With PBE+D3(BJ), we obtain for LiAsF4 (#12) a mean distance between the fluorine site and the 3 closest atoms of 2.109 angstrom.